Calculated properties

DFT (r2SCAN) run on Sr3YFeN4 (P-1) finished: mass density = 4.95 g/cc, energy relative to the most stable decomposition products = 217 meV/atom, atomisation energy per atom = 4.55 eV atom⁻¹
r²SCAN+rVV10 run on ZnTi2GeS6 (Cm, monoclinic) finished: mass density = 3.59 g/cc, energy relative to the most stable decomposition products = 131 meV/atom, atomisation energy per atom = 4.44 eV atom⁻¹, density of states at the Fermi energy = 0.06 per eV per atom
DFT (r2SCAN) run on Dy2PdGeO6 (C2/c, monoclinic) finished: mass density = 7.74 g/cc, energy relative to the most stable decomposition products = 36 meV/atom
DFT (r2SCAN) run on BaHgGe2O6 (P21, monoclinic) finished: mass density = 5.57 g/cc, energy relative to the most stable decomposition products = 62 meV/atom, atomisation energy per atom = 4.56 eV atom⁻¹